{"compound": "In0.9375Ga0.0625As0.8125Sb0.1875/In0.1875Al0.8125As0.0625Sb0.9375 heterojunction, (001) orientation, at the in-plane lattice constant of GaSb", "method": "HSE06 + SOC", "electron barrier from the first layer into the second [eV]": 1.34, "hole barrier from the first layer into the second [eV]": -0.109, "computed first layer's gap [eV]": 0.147, "computed second layer's gap [eV]": 1.38}